The band of the O-H stretch of OH bonded to Si (one mode per cell) at the reacting site after the step O-H* + HfCl4 → O-HfCl3* + HCl on α-quartz SiO2(10-10) with 7.6 vicinal silanols per nm² (1.3 nm² cell) was studied in r2SCAN+rVV10 (remark: such values missed their lab check in r2SCAN+rVV10; the product may have lower forms), where its harmonic frequency ω equals 3792 cm⁻¹, its Morse estimate of the anharmonic vibrational wave number equals 3607 cm⁻¹ and its harmonic wavenumber with deuterium substituted for hydrogen equals 2761 cm⁻¹. A gain peak (mostly the Si-H stretch of SiH3 bonded to Si; the 2nd highest in wavenumber of 3 such) in the infrared difference spectrum (after less before, reacting groups only, field normal to the surface, 20 cm-1 line width) of the step Si2H6(g) → Si2H5* + H* (at neighbouring atoms of two dimers in one row (bare Si and bare Ge)) on bare Si(001)-2×1 (simulation cell of 2.4 nm²) was studied in r2SCAN+rVV10 (remark: the product may have lower forms), where its harmonic frequency ω equals 2191 cm⁻¹. The band of the rock of NH2 bonded to Si (mixed with the twist of NH2 bonded to Hf and Si; the higher in wavenumber of 2 such; one mode per cell) at the reacting site after the step N-H* + N-Hf(NH2)3* → (N)2Hf(NH2)2* + NH3 (earlier: HfCl4 binds at N-H and loses Cl as HCl, then NH3 replaces the grafted group's Cl with NH2, releasing HCl (three times)) on β-Si3N4(0001) with 6.0 NH2 and 6.0 NH per nm² (1.5 nm² cell) was studied in r2SCAN+rVV10 (remark: such values missed their lab check in r2SCAN+rVV10; the product may have lower forms), where its harmonic frequency ω equals 952 cm⁻¹. The band of the Hf-F stretch of F bonded to two Hf (mixed with the antisymmetric Hf-F stretch of F bonded to three Hf; the higher in wavenumber of 2 such; 9 modes per cell) on fluorinated monoclinic HfO2(-111), with 18.3 F per nm² (1.3 nm² cell) was studied in DFT (PBEsol) (remark: such values missed their lab check in r2SCAN+rVV10), where its mean harmonic wavenumber weighted by IR intensity equals 532 cm⁻¹.